Calculated properties

When the Σ51 (117)[1-10] symmetric tilt grain boundary in fluorite NiSi2 is calculated with DFT-r2SCAN (remark: a lower structure may exist; may depend on the cell's size), the shortest Ni-Ni distance is 2.54 Å, the shortest Ni-Si distance is 2.21 Å and the shortest Si-Si distance is 2.32 Å.